[SOGGA11] PdRhSe3 (R-3): electronic density of states near the Fermi level (within about 0.4 eV) = 0.569 states/eV per atom
[PBEsol+D3(BJ)] ZnCd2SSe2 (P3m1), neutral interstitial H, 36-atom cell, from the pure elements (remark: doubtful: it includes the strain energy of another functional's geometry): formation enthalpy = 1.83 eV
[r2SCAN meta-GGA] Rb2FeH4 (I4/mmm): net spin moment = 0.29 μB per atom
[r2SCAN meta-GGA] Sr2Ba3Sb3 (P6_3/mcm), neutral antisite Ba on the Sr sublattice, 32-atom cell: electronic density of states near the Fermi level (within about 0.4 eV) = 0.375 states/eV per atom
[GGA-PBEsol] La5Si2Te (Fmmm): electronic density of states near the Fermi level (within about 0.4 eV) = 1.210 states/eV per atom
[r2SCAN+rVV10] FeRuP4 (P2/m), (110) slab, 12.2 Å film: work function Φ = 5.06 eV
[HSE06 hybrid DFT] PtSr3 (P312), Y dopant on a Sr site, 1 in 18: electronic density of states near the Fermi level (within about 0.4 eV) = 0.564 states/eV per atom
[r2SCAN+rVV10] RuYSi (Pnma): electronic density of states near the Fermi level (within about 0.4 eV) = 0.644 states/eV per atom
[r2SCAN+SOC] GaAu3Mg4 (P4/mmm), (110) slab, 11.6 Å film: work function Φ = 4.08 eV
[DFT-LDA] Sn4AuPdAg (P2/m): electronic density of states near the Fermi level (within about 0.4 eV) = 0.389 states/eV per atom
[r2SCAN meta-GGA] Sc4MgCaO8 (R3m), Ag dopant on a Ca site, 1 in 4: lattice constant a = 6.278 Å, c = 15.43 Å, mean dopant-site bond length (CN = 6) = 2.279 Å, change in average atomic volume = -0.382 %
[vdW-DF3-opt2] Cu2Au3, (001)-oriented film, about 13 Å thick ({111} on the underlying tetragonal axes), with Zn for the outermost Au: work function Φ = 4.83 eV
[GGA-PBEsol] USbSe (P4/nmm), (100) surface, 6.1 Å film: electronic density of states near the Fermi level (within about 0.2 eV) = 2.098 states/eV per atom, spin polarisation near the Fermi level = 97.55 %
[GGA-PBEsol] GaCoMo (F-43m), W dopant on a Mo site, 1 in 8: calculated HOMO-LUMO gap = 0.000 eV
[r2SCAN meta-GGA] PtNi4Pd4 (I4/mmm): stiffness matrix element C13 = 166.7 GPa, stiffness matrix element C33 = 239.1 GPa, stiffness matrix element C44 = 49.52 GPa, highest spin magnetic moment among all atomic sites = 0.989 Bohr magnetons, mixing enthalpy with respect to I4/mmm Pd4Ni5 and I4/mmm Pd4Pt5 = -9.995 meV/atom, Poisson's ratio (Voigt–Reuss–Hill average) = 0.393
[GGA-PBEsol] ordered Sc0.25Al0.75N (P3m1), Hg dopant on an Al site (site 4 of 6), 1 in 18: substitution energy E_sub = 6.22 eV
[GGA-PBEsol] CrV2Ti (P4/mmm): volume = 13.3 Å³/atom
[mBEEF] Pd2La2Te (P4/mbm), (100) slab, 7.8 Å film (remark: doubtful: it includes the strain energy of another functional's geometry): surface energy = 0.88 J m-2
[r2SCAN meta-GGA] ZnCu2SiS2Te2 (Fmm2), Se dopant on a S site, 1 in 8: lattice constant a = 7.884 Å, lattice parameter b = 8.073 Å, c = 11.19 Å, mean dopant-site bond length (CN = 4) = 2.430 Å, change in average atomic volume = 0.987 %
[TM] Ge5Si (P-62m) (remark: doubtful: the gap is so narrow that the bands may be crossed or inverted): calculated band gap = 0.13 eV
[r2SCAN meta-GGA] NbHfLaN3 (P2_1/m): lattice constant a = 5.754 Å, lattice parameter b = 3.313 Å, c = 8.579 Å
[r2SCAN+rVV10+SOC] BaPt2Sb2 (C2/m): electronic density of states near the Fermi level (within about 0.2 eV) = 0.525 states/eV per atom
[PET-OMat-S (machine-learned potential)] LiO (P4_2/mnm), neutral Li monovacancy, 32-atom cell, Li-rich: formation enthalpy = 3.67 eV
[GGA-PBEsol] MgRbBO3 (P2_13), neutral O monovacancy, 24-atom cell: optical transition energy (median) = 10.27 eV